With r2SCAN on r2SCAN+rVV10 geometries, we obtain for a Cl atom (in ClH3NSi; bonded to Si) of the adsorbed product of the step O-SiHCl2* + NH3 → O-SiHCl(NH2)* + HCl (earlier: SiHCl3 binds at O-H and loses Cl as HCl) on SiO2(101) (α-cristobalite, single SiOH: 4.9 nm⁻²) (coverage 0.61 per nm²) (remark: the product may have lower forms) an initial-state Bader charge of Cl (no core hole) of -0.77 e, a Bader charge of Cl with the core hole (hole charge included) of 0.04 e and a core-hole-induced increase in the adsorbate's Bader electron count (overestimates CT) of 0.10.